First-principles data

We ran r2SCAN on NiNbO4 (P2/c) and found that its volume is 10.3 A^3/atom.
We ran PBEsol on Ga4Al2N3As3 (P3m1) and found that its ΔEf is -0.31 eV atom⁻¹.
When Fe3NiB4 (Pm) (+0.8% biaxial strain parallel to (010)) is calculated with PET-OMat-S (machine-learned potential), the volume is 8.0 A^3/atom.
We ran LDA on PtNi3Ge4 (Pmc2_1) (uniaxial strain ∥ [100]: +1.5%) (remark: doubtful) and found that its elastic strain energy is 1.032 meV atom⁻¹.